Calculated properties

PBEsol run on CaNiAl(010) (Pbcm, #57), 11.2 Å film finished: surface energy = 1.5 J/m2
r2SCAN+rVV10 run on Co₃Cu₄(112̄0) (R3m, #160), 3.7 Å film (remark: doubtful: it includes the strain energy of another functional's geometry) finished: surface energy = 2.4 J/m2